Calculated properties

HSE06 + one-dimensional multiphonon theory run on Si2N2O in Cmc21, No. 36, Si-site vanadium, spin magnetic moments of 1 and 2 μB in charge states 0 and -1, respectively (remark: other routes probably dominate; such values missed their lab check badly, and real capture can be far faster) finished: direct multiphonon capture cross-section at 450 K (hole capture at charge -1) = 5.3e-22 cm², direct multiphonon capture coefficient at 300 K (hole capture at charge -1) = 1e-15 cm³/s, activation energy of the capture cross-section near 300 K (hole capture at charge -1) = 0.06 eV